Calculated properties

r2SCAN run on Mn7S3Te4 (Imm2, No. 44) (remark: not the ground state; without LO-TO splitting) finished: highest Γ-point phonon frequency = 300 cm⁻¹
r2SCAN run on YCu2Al3 (P6/mmm, No. 191) finished: intrinsic resistivity at 300 K = 14.4 micro-ohm cm
r2SCAN-L run on Mg3S2Se (Immm, No. 71) finished: mean atomic volume = 18.2 Å^3/atom
RPA@r2SCAN run on PdAlSn (F-43m, No. 216) finished: enthalpy of mixing ΔH_mix from the Fm-3m end members PdAl2 and PdSn2 = -45.31 meV/atom
LDA run on delafossite AgInO2 (R-3m), -1.2% uniaxial strain along [1-100] finished: lowest q = 0 optical phonon frequency ν_opt (minus sign if imaginary) = 78.15 cm⁻¹
MN15-L run on AuCu2Ag (Pmmm, No. 47) finished: theoretical band gap Eg = 0.00 eV
PBEsol run on Hf4RhCu (P4/mmm, No. 123), with the lattice vectors of Hf4RhAu finished: intrinsic resistivity at 300 K = 27.5 micro-ohm cm
PBEsol run on RbKTe5 (Cm, No. 8) finished: mean atomic volume = 36.9 Å^3/atom
OFR2 run on RuWCN (Pmn21, No. 31) finished: D(E) averaged from about 0.2 eV below to about 0.2 eV above EF = 0.429 states/eV per atom
PBEsol run on Fe7Ga (I4/mmm, No. 139), (110) in-plane biaxial strain of +3% finished: net spin moment = 1.98 μB/atom
r2SCAN run on BaCaAu2P2 (P-3m1, No. 164) finished: E_f = -1.03 eV per atom
PET-OMat-S (machine-learned potential) run on InAl3Sb3As (R3m) finished: lowest q = 0 optical phonon frequency ν_opt (minus sign if imaginary) = 32.74 cm⁻¹
r2SCAN run on Zr4CN3 (R-3m, No. 166), under 9 GPa pressure finished: volume strain εV = -3.267 %
r2SCAN+rVV10 run on Zr4S2Se5Te (P3m1, No. 156), with the lattice vectors of Sn4S2Se5Te finished: lowest q = 0 optical phonon frequency ν_opt (minus sign if imaginary) = 15.24 cm⁻¹
PBEsol+D3(BJ) run on ZnGaAlS3O (P1, No. 1) (remark: doubtful: it includes the strain energy of another functional's geometry) finished: E_f = -1.19 eV per atom
LDA run on FeIr3 (P4/mmm, No. 123), +2.25% biaxial strain in (001), no Poisson relaxation finished: net spin moment = 0.00 μB/atom
WC run on AgPd2Pt5 (Amm2, No. 38) (remark: doubtful: it includes the strain energy of another functional's geometry) finished: enthalpy of mixing ΔH_mix from the Amm2 end members Ag3Pt5 and Pd3Pt5 = -6.761 meV/atom
r2SCAN run on La2Ag2O5 (C2/m, No. 12), under 4 GPa pressure finished: D(E) averaged from about 0.2 eV below to about 0.2 eV above EF = 0.262 states/eV per atom
PET-OMAD-S (machine-learned potential) run on InGa5Bi6 (P3m1, No. 156), (0001) in-plane biaxial strain of -3% finished: energy relative to the unstrained structure = 13.85 meV/atom, average in-plane stress (tensile positive) = -2.355 GPa
PET-MAD-S 1.6 (machine-learned potential) run on BaSrSeTe (R3m, No. 160) finished: mean atomic volume = 36.8 Å^3/atom
LDA run on Ta2Ru3 (Fmmm, No. 69) finished: D(E) averaged from about 0.4 eV below to about 0.4 eV above EF = 0.686 states/eV per atom
PBEsol run on Mg2ZnBN3 (P63/mmc, No. 194) finished: E_f = -0.76 eV per atom
r2SCAN run on Mg3Au4Sn (Im-3m, No. 229) finished: length of lattice vector a = 6.651 Å, density ρ = 11.06 g cm⁻³, mean distance to the closest neighbouring atom = 2.880 Å
PET-OMAD-S (machine-learned potential) run on B4PAsSb2 (Amm2) (remark: without LO-TO splitting) finished: highest Γ-point phonon frequency = 688 cm⁻¹
rVV10 run on Mo3S4Se2 (P3m1) (remark: without LO-TO splitting) finished: highest Γ-point phonon frequency = 375 cm⁻¹
r2SCAN run on V3CrW2 (Amm2) finished: average nearest-neighbor distance around Cr (CN = 8) = 2.596 Å
PBEsol run on Li2BaTiO4 (I-42m, No. 121), uniaxial ε_[001] = +1.5%, ε⊥ = 0 finished: energy relative to the unstrained structure = 1.034 meV/atom, uniaxial stress (+ tensile, − compressive) = 1.648 GPa
MACE-MPA-0 (machine-learned potential) run on Ca3MgSe4 (Imm2) finished: mean atomic volume = 30.6 Å^3/atom
r2SCAN+D3(BJ) run on 1T-HfS2 (P-3m1) finished: mean atomic volume = 22.2 Å^3/atom
rev-vdW-DF2 run on Li2MgZnH6 (R3, No. 146), under 3 GPa pressure finished: theoretical band gap Eg = 2.49 eV
MACE-MPA-0 (machine-learned potential) run on TiNb (Cmmm) (remark: doubtful: it relaxed to a cell whose proportions differ from the given one's by over 8%) finished: E_f = 0.07 eV per atom
WC run on AgIn2AlF6 (Fm-3m, No. 225) finished: hole effective mass mh* harmonically averaged over directions = 2.218 m0